[PBE0-D3(BJ)//ωB97X-D3(BJ)] WO2Cl2 + H2 → W(OH)2Cl2 (addition, gas phase) (remark: not checked against measurements; strong spin-orbit coupling is left out): enthalpy of the singlet transition state relative to the separated reactants at 298 K = 228.2 kJ mol⁻¹
[ωB97M(2)//PBE0-D3(BJ)] gas-phase reaction ScMe3 + H2O → ScMe2(OH) + CH4 (remark: not checked against measurements; the reactants first form a complex; the barrier from the reactants' complex may be much higher): enthalpy of activation at 298 K (one step, relative to separated reactants) = -94.0 kJ mol⁻¹
[rev-vdW-DF2//PBE0-D3(BJ)] gas-phase reaction RhO2 → Rh + O2 (remark: the same calculation in ωB97M-V missed its lab check on main-group barriers; the saddle lies below the separated products): activation enthalpy at 298 K (one step) = 337.2 kJ mol⁻¹
[PBE0-D3(BJ)//ωB97X-D3(BJ)] the gas-phase abstraction Co(acac)2 + H → Co(CH3C(O)CHC(CH2)O)(acac) + H2, acac: acetylacetonate (remark: the same calculation in ωB97M-V missed its lab check on activation energies): activation enthalpy at 298 K (from separated reactants, quintet path) = 14.1 kJ/mol
[PBE0-D3(BJ)] gas-phase reaction Hf(NHtBu)(NMe2)3 → Hf(NH2)(NMe2)3 + Me2C=CH2 (remark: not checked against measurements): enthalpy of activation at 298 K (one step) = 280.1 kJ mol⁻¹, ΔS^‡ for one step at 298 K, 1 bar = -2 J/(mol K)
[ωB97M(2)//PBE0-D3(BJ)] gas-phase reaction Ge(nBu)Cl3 → GeHCl3 + C4H8, C4H8: 1-butene (remark: not checked against measurements): enthalpy of activation at 298 K (one step) = 330.4 kJ mol⁻¹
[rev-vdW-DF2//PBE0-D3(BJ)] the gas-phase reaction SiI3OC(CH3)(CHC(CH3)(O)) → CH3C(O)CHCCH2 + SiI3OH (remark: the same calculation in ωB97M-V missed its lab check on main-group barriers): activation enthalpy at 298 K (one step) = 274.6 kJ mol⁻¹
[r2SCAN-D4//ωB97X-D3(BJ)] oxidative addition reaction Pt(CH3)2 + CH3CH2I → Pt(C2H5)(CH3)2I in the gas phase (remark: the same calculation in ωB97M-V missed its lab check on activation energies; backside and radical paths weren't searched): enthalpy of the singlet transition state relative to the separated reactants at 298 K = -39.7 kJ mol⁻¹
[ωB97M(2)//PBE0-D3(BJ)] gas-phase reaction SeH(OEt) → Se + EtOH (remark: not checked against measurements; the products need a change of spin): enthalpy of activation at 298 K (one step) = 166.2 kJ mol⁻¹
[CCSD(T)//PBE0-D3(BJ)] gas-phase reaction ZnH(OEt) → ZnH2 + MeCHO (remark: not checked against measurements): enthalpy of activation at 298 K (one step) = 139.8 kJ mol⁻¹
[r2SCAN-D4//ωB97X-D3(BJ)] gas-phase oxidative addition Pt(acac)2 + Si2H6 → Pt(SiH3)2(acac)2, acac: acetylacetonate (remark: the same calculation in ωB97M-V missed its lab check on activation energies): enthalpy of the singlet transition state relative to the separated reactants at 298 K = 91.2 kJ mol⁻¹
[r2SCAN-D4//PBE0-D3(BJ)] gas-phase reaction POCl3 + HF → POFCl2 + HCl (remark: not checked against measurements; the barrier from the reactants' complex may be much higher): enthalpy of activation at 298 K (one step, relative to separated reactants) = 170.1 kJ mol⁻¹
[ωB97M(2)//PBE0-D3(BJ)] the gas-phase reaction SnMe4 + HF → SnMe3F + CH4 (remark: not checked against measurements; the barrier from the reactants' complex may be much higher): enthalpy of activation at 298 K (one step, relative to separated reactants) = 90.3 kJ mol⁻¹
[PW6B95-D3(BJ)//ωB97X-D3(BJ)] gas-phase ligand exchange Al(CH3CH(CH3)O)(CH3)2 + SiH3N(CH3)2 → Al(CH3CH(CH3)O)(N(CH3)2)(CH3) + SiH3CH3 (remark: not checked against measurements): enthalpy of the singlet transition state relative to the separated reactants at 298 K = 5.5 kJ mol⁻¹
[ωB97M(2)//PBE0-D3(BJ)] gas-phase reaction In(tBu)Cl2 → InHCl2 + Me2C=CH2 (remark: not checked against measurements): enthalpy of activation at 298 K (one step) = 211.0 kJ mol⁻¹
[ωB97M-V//PBE0-D3(BJ)] gas-phase reaction GaMe2Cl + H2O → GaMeCl(OH) + CH4 (remark: not checked against measurements; the barrier from the reactants' complex may be much higher): enthalpy of activation at 298 K (one step, relative to separated reactants) = 60.4 kJ mol⁻¹, apparent Gibbs free energy barrier of the single step at 298 K and 1 bar, relative to infinitely separated reactants = 105 kJ mol⁻¹, apparent Gibbs free energy barrier of the single step at 500 K and 1 bar, relative to infinitely separated reactants = 135 kJ mol⁻¹, apparent Gibbs free energy barrier of the single step at 700 K and 1 bar, relative to infinitely separated reactants = 165 kJ mol⁻¹
[ωB97M-V//PBE0-D3(BJ)] gas-phase reaction AlH3(NMe3) + H2O → AlH2(OH)(NMe3) + H2 (remark: not checked against measurements; the barrier from the reactants' complex may be much higher): enthalpy of activation at 298 K (one step, relative to separated reactants) = 29.6 kJ mol⁻¹, apparent Gibbs free energy barrier of the single step at 298 K and 1 bar, relative to infinitely separated reactants = 72 kJ mol⁻¹, apparent Gibbs free energy barrier of the single step at 500 K and 1 bar, relative to infinitely separated reactants = 101 kJ mol⁻¹, apparent Gibbs free energy barrier of the single step at 700 K and 1 bar, relative to infinitely separated reactants = 129 kJ mol⁻¹
[PW6B95-D3(BJ)//ωB97X-D3(BJ)] oxidative addition reaction Pt(CH2CHCH2)2 + Si2H6 → Pt(CH2CHCH2)2(SiH3)2 in the gas phase (remark: the same calculation in ωB97M-V missed its lab check on activation energies): enthalpy of the singlet transition state relative to the separated reactants at 298 K = 37.4 kJ mol⁻¹
[ωB97M(2)//PBE0-D3(BJ)] gas-phase reaction SnH3Ph → SnH2 + C6H6 (remark: not checked against measurements): enthalpy of activation at 298 K (one step) = 220.2 kJ mol⁻¹
[ωB97M-V//ωB97X-D3(BJ)] oxidative addition reaction IrCl3 + NH3 → IrH(NH2)Cl3 in the gas phase (remark: this method missed its lab check on activation energies; spin-contaminated; strong spin-orbit coupling is left out): enthalpy of the singlet transition state relative to the separated reactants at 298 K = 13.2 kJ mol⁻¹
[r2SCAN-D4//ωB97X-D3(BJ)] ligand exchange between TiBr4 and SiH3N(CH3)2 to give Ti(N(CH3)2)Br3 and SiH3Br in the gas phase (remark: not checked against measurements): enthalpy of the singlet transition state relative to the separated reactants at 298 K = 46.9 kJ mol⁻¹
[ωB97M(2)//PBE0-D3(BJ)] gas-phase reaction SiH2Cl2 → SiCl2 + H2 (remark: the same calculation in ωB97M-V missed its lab check): enthalpy of activation at 298 K (one step) = 317.5 kJ mol⁻¹
[PW6B95-D3(BJ)//ωB97X-D3(BJ)] gas-phase conversion of BCl3 to BCl2NHN(CH3)2 via protonolysis by (CH3)2NNH2 with release of HCl (remark: the same calculation in ωB97M-V missed its lab check on activation energies): enthalpy of the singlet transition state relative to the separated reactants at 298 K = 14.2 kJ mol⁻¹
[ωB97M-V//PBE0-D3(BJ)] gas-phase reaction TiCp2Me2 + NH3 → TiCp2Me(NH2) + CH4 (remark: not checked against measurements; the barrier from the reactants' complex may be much higher): enthalpy of activation at 298 K (one step, relative to separated reactants) = 140.3 kJ mol⁻¹, apparent Gibbs free energy barrier of the single step at 298 K and 1 bar, relative to infinitely separated reactants = 188 kJ mol⁻¹, apparent Gibbs free energy barrier of the single step at 500 K and 1 bar, relative to infinitely separated reactants = 221 kJ mol⁻¹, apparent Gibbs free energy barrier of the single step at 700 K and 1 bar, relative to infinitely separated reactants = 253 kJ mol⁻¹
[PW6B95-D3(BJ)//ωB97X-D3(BJ)] abstraction reaction Ga(C2H5)3 + H → Ga(C2H4)(C2H5)2 + H2 in the gas phase (remark: the same calculation in ωB97M-V missed its lab check on activation energies): ΔH‡(298 K) relative to separated reactants on the doublet surface = 4.5 kJ mol⁻¹
[PBE0-D3(BJ)//ωB97X-D3(BJ)] gas-phase oxidative addition Pt(CH3)2(cod) + CH4 → PtH(CH3)3(cod), cod: 1,5-cyclooctadiene (remark: the same calculation in ωB97M-V missed its lab check on activation energies): enthalpy of the singlet transition state relative to the separated reactants at 298 K = 199.8 kJ mol⁻¹
[PW6B95-D3(BJ)//ωB97X-D3(BJ)] the gas-phase protolysis SiF4 + N2H4 → SiF3NHNH2 + HF (remark: the same calculation in ωB97M-V missed its lab check on activation energies): enthalpy of the singlet transition state relative to the separated reactants at 298 K = 101.8 kJ mol⁻¹
[ωB97M-V//PBE0-D3(BJ)] gas-phase reaction SnMe4 + H2S → SnMe3(SH) + CH4 (remark: not checked against measurements; the barrier from the reactants' complex may be much higher): enthalpy of activation at 298 K (one step, relative to separated reactants) = 151.3 kJ mol⁻¹, apparent Gibbs free energy barrier of the single step at 298 K and 1 bar, relative to infinitely separated reactants = 191 kJ mol⁻¹, apparent Gibbs free energy barrier of the single step at 500 K and 1 bar, relative to infinitely separated reactants = 218 kJ mol⁻¹, apparent Gibbs free energy barrier of the single step at 700 K and 1 bar, relative to infinitely separated reactants = 243 kJ mol⁻¹
[PW6B95-D3(BJ)//ωB97X-D3(BJ)] the gas-phase reaction Ru(tmm)(CO)2 + Si(NH2)(OSiH3)3 → RuH(NHSi(OSiH3)3)(tmm)(CO)2, second reactant: a molecular model of an amino group on oxide; surface modeled: silicon oxynitride; tmm: trimethylenemethane (remark: not checked against measurements; the saddle lies below the product): enthalpy of the singlet transition state relative to the separated reactants at 298 K = 75.2 kJ mol⁻¹
[ωB97M-V//ωB97X-D3(BJ)] gas-phase reaction Ru(C2H5)Cp(CO) + Si(OH)2(OSiH3)2 → RuH(OSi(OH)(OSiH3)2)(C2H5)Cp(CO), second reactant: a molecular model of a geminal silanol; surface modeled: silica (remark: not checked against measurements): enthalpy of the singlet transition state relative to the separated reactants at 298 K = 66.7 kJ mol⁻¹
[PW6B95-D3(BJ)//ωB97X-D3(BJ)] gas-phase ligand exchange WH2Cp2 + AlCl3 → WHCp2Cl + AlHCl2 (remark: not checked against measurements; the saddle lies below the separated products): enthalpy of the singlet transition state relative to the separated reactants at 298 K = 23.4 kJ mol⁻¹
[r2SCAN-D4//PBE0-D3(BJ)] gas-phase reaction SnH3Me → SnH2 + CH4 (remark: not checked against measurements): enthalpy of activation at 298 K (one step) = 210.1 kJ mol⁻¹